With DFT-PBEsol, we obtain for MgZnO2 (P-6m2) a unit cell dimension a of 3.475 Å, a lattice parameter c of 4.281 Å, a theoretical density of 4.513 g/cm³, a mean nearest-neighbour distance of 2.006 Å and an average bond length from Zn to its 5 closest atoms of 2.060 Å.

With PBE+D3(BJ), we obtain for an ultrathin sheet of niobium disulphide (two layers, turned 180°, S over a hollow) a unit cell dimension a of 3.303 Å, a mean nearest-neighbour distance of 2.465 Å, a thickness between the outermost atoms of 8.937 Å and a center-to-center interlayer distance of 5.798 Å.